Task: estimate the LDA result for tetragonal CoPd<sub>2</sub>AuIn<sub>2</sub> [P-4m2, tetragonal] (remark: doubtful: it includes the strain energy of another functional's geometry).
Answer: ΔH<sub>f</sub> -0.1 eV/atom

Task: estimate the r2SCAN result for rhombohedral Pb<sub>2</sub>CdSnTe<sub>4</sub> [R3m, rhombohedral].
Answer: volume per atom 32 Å³ per atom